Simulation summary

With LDA (VWN), we obtain for VGeSi (I4mm) (on the lattice of WGeSi) a density of states within about 0.2 eV of the Fermi level of 0.449 states/eV per atom and a mean Fermi velocity of 4.709 10⁵ m/s.
With GGA-PBE, we obtain for rhombohedral CuBi (R3̄m, rhombohedral) (lattice fixed to that of CuIn) a density of states within about 0.2 eV of the Fermi level of 0.324 states/eV per atom and a mean Fermi velocity of 13.28 10⁵ m/s.
With vdW-DF-cx, we obtain for iridium a density of states within about 0.2 eV of the Fermi level of 0.910 states/eV per atom, a mean Fermi velocity of 8.033 10⁵ m/s, a shear modulus (Hill average) of 224.4 GPa, a Young's modulus (Hill average) of 560.7 GPa, an elastic constant C11 of 593.2 GPa and an elastic constant C12 of 263.4 GPa. In the lab, it shows a shear modulus of 220.6 GPa, a Young's modulus of 524 GPa (annealed), a C11 of 590 GPa (fcc) and a C12 of 242 GPa (fcc, 298 K).
With LDA, we obtain for Si2GeSn (R3m) (-1.5% biaxial strain in the (10-10) plane) a density of states within about 0.2 eV of the Fermi level of 0.058 states/eV per atom.